r2SCAN run on La2CuO4 (Cmce), (110) surface, ending in La over O, from the bulk band edges finished: ionization energy = 3.05 eV
r2SCAN run on ordered Cd0.5Zn0.5Se0.5S0.5(10-12) slab (P3m1), terminated by a half layer of S over Cd, from the bulk band edges finished: ionization energy = 6.77 eV